{"formula": "ordered Ba₀.₅Ca₀.₅ZrO₃", "sg": "P4/mmm, tetragonal", "case": "10 GPa", "xc": "HSE06@PBE", "computed E_g [eV]": 5.2}
{"formula": "CrMoC₂", "sg": "R-3m, rhombohedral", "case": "-1% (0001) biaxial strain", "xc": "rSCAN", "computed E_g [eV]": 0.0}
{"formula": "Cd3ZnS2Se2", "sg": "P3m1", "xc": "HSE06", "computed E_g [eV]": 1.7}
{"formula": "cristobalite-type BAsO4", "sg": "I-4", "case": "+3% biaxial strain in the (001) plane", "xc": "optB86b-vdW", "computed E_g [eV]": 4.2}
{"formula": "ordered Sn₀.₅Ge₀.₅Bi₂Te₄", "case": "two-dimensional (2D) nanosheet, biaxially strained in plane by +3.6%", "xc": "PBEsol", "computed E_g [eV]": 0.3}
{"formula": "InSbOF₅", "sg": "C2/m, monoclinic", "case": "+6.75% shear, axes [001] and [010]", "xc": "HSE06@PBE", "computed E_g [eV]": 1.4}
{"formula": "Ti₄NbN₅", "sg": "R-3m, rhombohedral", "case": "[0001] axis strained uniaxially by -0.8%", "xc": "r2SCAN", "computed E_g [eV]": 0.0}
{"formula": "cubic barium titanate", "sg": "Pm-3m, cubic", "xc": "GW (G0W0 from PBE)", "computed E_g [eV]": 3.1, "experimental value": "band gap 3.41 eV (thermal gap from high-temperature equilibrium conductivity (above 600 C), conductivity minimum vs PO2)"}
{"formula": "CrWN₂", "sg": "Pmm2, orthorhombic", "case": "[010] axis strained uniaxially by +2%", "xc": "PW91", "computed E_g [eV]": 0.0}
{"formula": "Ga₂SbBi", "sg": "R3m, rhombohedral", "case": "at the lattice parameters of Al₂SbBi", "xc": "r2SCAN+SOC", "computed E_g [eV]": 0.0}
{"formula": "La₂FeScO₆", "sg": "P4/mmm, tetragonal", "case": "5 GPa", "xc": "r2SCAN", "computed E_g [eV]": 0.0}
{"formula": "AuInSeTe", "sg": "P3m1, trigonal", "xc": "PBE+D3", "computed E_g [eV]": 0.0}